First-principles data

DFT (PBEsol) run on tetragonal Cu1 Nb1 Ru2 [P4/mmm], Vac_Ru^0 defect, 32 atoms per supercell finished: DOS near E_F (about ±0.4 eV) = 0.865 states/eV per atom
r2SCAN+D3(BJ)-ATM run on GaAlNAs [P2221], neutral Al vacancy, 32-atom cell finished: DOS near E_F (about ±0.4 eV) = 0.174 states/eV per atom
v2-sregTM run on SbAt3 [R-3], sheet, 1 layer finished: effective mass of electrons = 0.25 m₀
DFT (PBEsol) run on orthorhombic Cd2 Hg1 Te3 [Cmc21], (010) surface plane, 11.9 Å thin film finished: surface energy σ = 0.20 J m-2
HSE06 hybrid DFT run on orthorhombic Au2 Cs1 P1 [Cmcm], (010) surface plane, 14.4 Å thin film finished: conduction band minimum below the vacuum level = 1.79 eV
PET-MAD-S 1.6+D3(BJ) (machine-learned potential) run on hexagonal Cu1 Mg1 P1 [P63mc] finished: average volume per atom = 14.4 Å^3/atom
optB88-vdW run on trigonal ordered ZrTa0.5Nb0.5Te4 [P-3m1], Nb_Zr^0 defect, 36-atom supercell, elemental reference states (remark: doubtful: it includes the strain energy of another functional's geometry) finished: formation energy E_f = 1.52 eV
DFT (PBEsol) run on triclinic Ba2 O7 V2 [P-1] finished: calculated maximum gap around the Fermi energy = 2.848 eV, calculated E_LUMO − E_HOMO = 2.848 eV
SevenNet-l3i5 (machine-learned potential) run on ZrTa3V8 [P3m1], neutral V vacancy (site 3 of 4), 36-atom cell, from the pure elements finished: formation energy E_f = 1.97 eV
DFT (PBEsol) run on rhombohedral ordered Sn0.5Ge0.5Se0.5Te0.5 [R3m], (010) surface plane, 6.3 Å thin film finished: surface energy σ = 0.43 J m-2
MS-PBEl run on monoclinic ordered Mg2.5Zn0.5In [C2/m], Zn_Mg^0 defect (next to 8 Mg and 4 Zn), 32 atoms per supercell finished: DOS near E_F (about ±0.4 eV) = 0.370 states/eV per atom
DFT (PBEsol) run on NaInSe2 [R-3m], (11-20) surface, 4.0 Å film finished: surface energy σ = 0.25 J m-2
HSE06 hybrid DFT run on GeAs5 [C2/m] finished: average volume per atom = 19.4 Å^3/atom
r2SCAN meta-GGA run on Ta3W2Mo2P7 [P3m1], neutral B interstitial, 42-atom cell finished: DOS near E_F (about ±0.4 eV) = 0.369 states/eV per atom
PET-OMAD-S (machine-learned potential) run on tetragonal Ir2 Mg2 Sr1 [I4/mmm], (100) surface plane, 6.5 Å thin film finished: surface energy σ = 1.22 J m-2
PET-OMat-S (machine-learned potential) run on hexagonal Al1 Au1 Ti1 [P-6m2], (11-20) surface plane, 4.3 Å thin film finished: surface energy σ = 1.39 J m-2
HSE06 hybrid DFT run on monoclinic Bi1 La3 N1 P1 [P21/m], (010) surface plane, 8.6 Å thin film finished: ionization potential = 3.16 eV
optB86b-vdW run on monoclinic Hf1 Se2 Ta1 Te2 [Cm], freestanding sheet, 1L nanosheet (remark: doubtful: it includes the strain energy of another functional's geometry) finished: enthalpy of formation = -0.68 eV atom⁻¹
vdW-DF2 run on tetragonal Cu4 Mo1 Pt5 [P4/mmm], (110) surface plane, 7.8 Å thin film finished: DOS near E_F (about ±0.2 eV) = 0.764 states/eV per atom
r2SCAN meta-GGA run on triclinic Al2 As1 Ga3 In1 P3 Sb2 [P1] finished: enthalpy of formation = -0.37 eV atom⁻¹
DFT (PBEsol) run on rhombohedral Hg1 Mn1 Se2 [R-3m], (11-20) surface plane, 8.4 Å thin film finished: DOS near E_F (about ±0.2 eV) = 0.370 states/eV per atom, DOS spin polarization near E_F = -5.22 %, maximum local spin moment = 2.722 μB
HSE06 hybrid DFT run on trigonal As1 B4 P3 [P3m1], (11-20) surface plane, 4.8 Å thin film finished: average nearest-neighbor distance ⟨d_NN⟩ = 1.913 angstrom, film thickness (nucleus to nucleus) = 3.704 angstrom, shortest interatomic distance = 1.869 angstrom
PBEsol+DMFT run on orthorhombic Nb1 O2 [Pnma] finished: calculated electronic band gap = 0.00 eV; vs experiment: Nb1 O2 (I41/a): band gap 0.88 eV
DFT (PBEsol) run on tetragonal Ag2 Ir2 Ni5 Pt7 [I-42m] finished: DOS spin polarization near E_F = -8.46 %, ΔE_mix vs. P4/mmm IrNi6Ag and P4/mmm IrPt6Ag = -20.26 meV atom⁻¹